InAl$_{3}$PAs$_{3}$ (space group Pmm2) (at p = 8 GPa) was studied in PBEsol (remark: doubtful), where its mean electronic dielectric constant ε$_{∞}$ equals 9.624 and its mean long-wavelength refractive index equals 3.102. Within r2SCAN, Na2YScSe4 (space group P2/m) is found to have a mean electronic dielectric constant ε$_{∞}$ of 5.811 and a mean long-wavelength refractive index of 2.410. Within GAM, cadmium selenide (CdSe) (space group P4$_{2}$/mnm) (remark: doubtful) is found to have a mean electronic dielectric constant ε$_{∞}$ of 7.550 and a mean long-wavelength refractive index of 2.748. When CdSe (P63mc) is measured, the electronic permittivity is 6. When CdSe (hexagonal, 6mm, P63mc) is measured, the refractive index is 2.54 (at 1150 nm, uniaxial). La$_{6}$MoO$_{12}$ (space group R$\bar{3}$) (biaxial ε$_{∥}$ = -0.75%, (10$\bar{1}$0) plane) was studied in r2SCAN+D3(BJ), where its mean electronic dielectric constant ε$_{∞}$ equals 4.599 and its mean long-wavelength refractive index equals 2.145. Within r2SCAN, SnHfTe₄ (space group No. 82) (remark: doubtful) is found to have a mean electronic dielectric constant ε$_{∞}$ of 8.925, a mean κ$_{lat}$ (T = 300 K) of 0.476 W m⁻¹ K⁻¹, a κ$_{lat}$ ⊥ c at room temperature of 0.418 W m⁻¹ K⁻¹, a lattice thermal conductivity parallel to c (300 K) of 0.591 W m⁻¹ K⁻¹, an isotopically pure lattice thermal conductivity κ$_{pure}$ at room temperature, averaged over x, y and z of 0.477 W m⁻¹ K⁻¹ and a mean long-wavelength refractive index of 2.987. Within r2SCAN, Ba2NF (space group R-3m) (at 4 GPa) (remark: doubtful) is found to have a mean electronic dielectric constant ε$_{∞}$ of 4.984 and a mean long-wavelength refractive index of 2.232. YTlSSe (space group P$\bar{6}$m2) (uniaxially strained by -3.6% along [0001]) was studied in N12, where its mean electronic dielectric constant ε$_{∞}$ equals 7.491, its mean long-wavelength refractive index equals 2.737 and its optical anisotropy Δn (n$_{e}$ − n$_{o}$) equals 0.071. Within PBEsol, MgIn$_{2}$SeS$_{2}$Te (space group P1) (using the MgGa$_{2}$SeS$_{2}$Te cell parameters) (remark: doubtful) is found to have a mean electronic dielectric constant ε$_{∞}$ of 7.880 and a mean long-wavelength refractive index of 2.807. Within r2SCAN, SrCaTe$_{6}$ (space group P$\bar{4}$) (remark: doubtful) is found to have a mean electronic dielectric constant ε$_{∞}$ of 13.54 and a mean long-wavelength refractive index of 3.680. Ba$_{2}$SrCaTe$_{4}$ (space group I4/mmm) was studied in PBEsol, where its mean electronic dielectric constant ε$_{∞}$ equals 6.431, its mean long-wavelength refractive index equals 2.536 and its optical anisotropy Δn (n$_{e}$ − n$_{o}$) equals -0.001. Within r2SCAN+D3(BJ), LiNbO3-type magnesium titanate (space group R3c) (biaxial ε$_{∥}$ = -1%, (10$\bar{1}$0) plane) is found to have a mean electronic dielectric constant ε$_{∞}$ of 4.725 and a mean long-wavelength refractive index of 2.174. Experiment gives unstrained MgTiO3 (geikielite (hexagonal), R-3) a refractive index of 2.19 (mean index). Within PBEsol, InAlPSb (space group Cm) (remark: doubtful) is found to have a mean electronic dielectric constant ε$_{∞}$ of 12.25 and a mean long-wavelength refractive index of 3.500. Within PBEsol, Be$_{3}$Zn$_{3}$SeTe$_{5}$ (space group P3m1) (remark: doubtful) is found to have a mean electronic dielectric constant ε$_{∞}$ of 7.915, a mean κ$_{lat}$ (T = 300 K) of 14.14 W m⁻¹ K⁻¹, a κ$_{lat}$ ⊥ c at room temperature of 16.80 W m⁻¹ K⁻¹, a lattice thermal conductivity parallel to c (300 K) of 8.827 W m⁻¹ K⁻¹, an isotopically pure lattice thermal conductivity κ$_{pure}$ at room temperature, averaged over x, y and z of 15.21 W m⁻¹ K⁻¹ and a mean long-wavelength refractive index of 2.813. Within PBEsol, ZnAlSbTe (space group R3m) (uniaxially strained by -1% along [1$\bar{1}$00]) (remark: doubtful) is found to have a mean electronic dielectric constant ε$_{∞}$ of 10.49 and a mean long-wavelength refractive index of 3.239. RbHgBiCl$_{6}$ (space group P312) was studied in PBEsol, where its mean electronic dielectric constant ε$_{∞}$ equals 3.265, its mean long-wavelength refractive index equals 1.807 and its optical anisotropy Δn (n$_{e}$ − n$_{o}$) equals -0.212. Cd2ZnSeTe2 (space group I-4m2) was studied in PBEsol (remark: doubtful), where its mean electronic dielectric constant ε$_{∞}$ equals 8.934 and its mean long-wavelength refractive index equals 2.989. lanthanum sesquisulfide (La$_{2}$S$_{3}$) (space group R$\bar{3}$) (using the Lu$_{2}$S$_{3}$ cell parameters) was studied in r2SCAN, where its mean electronic dielectric constant ε$_{∞}$ equals 6.271, its mean long-wavelength refractive index equals 2.504 and its optical anisotropy Δn (n$_{e}$ − n$_{o}$) equals -0.137. Experiment gives unstrained La2S3 (phase not stated) a refractive index of 2.85 (at 589 nm). Experiment gives unstrained La2S3 (γ, Th3P4-defect structure, I-43d) an electronic permittivity of 7. HfZr$_{2}$SiO$_{8}$ (space group I$\bar{4}$2m) was studied in r2SCAN+D3(BJ), where its mean electronic dielectric constant ε$_{∞}$ equals 4.526, its mean long-wavelength refractive index equals 2.127 and its optical anisotropy Δn (n$_{e}$ − n$_{o}$) equals -0.076. Within LDA, Mg$_{2}$AgAlS$_{4}$ (space group I$\bar{4}$2m) is found to have a mean electronic dielectric constant ε$_{∞}$ of 4.994, a mean long-wavelength refractive index of 2.235 and an optical anisotropy Δn (n$_{e}$ − n$_{o}$) of -0.071. LiBaSrCuO$_{4}$ (space group Pmmm) was studied in PBEsol (remark: doubtful), where its mean electronic dielectric constant ε$_{∞}$ equals 5.615 and its mean long-wavelength refractive index equals 2.370. Within PBEsol, CaBiF$_{5}$ (space group C2/c) is found to have a mean electronic dielectric constant ε$_{∞}$ of 3.078 and a mean long-wavelength refractive index of 1.754. Within AK13, Rb$_{2}$CaCdF$_{6}$ (space group Fm$\bar{3}$m) is found to have a mean electronic dielectric constant ε$_{∞}$ of 2.005, a mean long-wavelength refractive index of 1.416 and an optical anisotropy Δn (n$_{e}$ − n$_{o}$) of 0.000. Li$_{2}$SiSeS$_{2}$ (space group Cc) was studied in PBEsol, where its mean electronic dielectric constant ε$_{∞}$ equals 4.701 and its mean long-wavelength refractive index equals 2.168. Within PBEsol, NaAgIn$_{2}$S$_{2}$Te$_{2}$ (space group C2) (remark: doubtful) is found to have a mean electronic dielectric constant ε$_{∞}$ of 7.935 and a mean long-wavelength refractive index of 2.817.